Q: What does r2SCAN+rVV10 give for Nb,N-codoped polar orthorhombic HfO2 (Pca2₁) with Nb on 12.5% of cation sites and N on 6.25% of anion sites (fully relaxed Hf28Nb4O60N4 supercell, one special quasi-random structure)?
A: The mean net Bader charge of Nb is 2.76 e, the mean net Bader charge of Hf is 2.72 e, the mean net Bader charge of O is -1.35 e and the mean net Bader charge of N is -1.56 e.